According to r²SCAN+rVV10, SrCa3Se4 in Cmmm has a constant-volume specific heat (Cv, 298 K) of 0.364 kJ/(kg K).
According to r²SCAN+U, orthorhombic Mn1 O8 Sc2 Te1 in Cmmm, #65 (at a temperature of 600 K) has a lattice heat conductivity of 9.8 W/(m·K), a kL (no isotope scattering) of 9.8 W/(m·K), a κL at 100 nm grain size of 7.2 W/(m·K), a lattice thermal diffusivity (D_lat) of 2.9 mm²/s, a CV/V of 3.37 MJ/(m³ K) and a heat-capacity-weighted anharmonic phonon linewidth as a percentage of frequency of 2.4.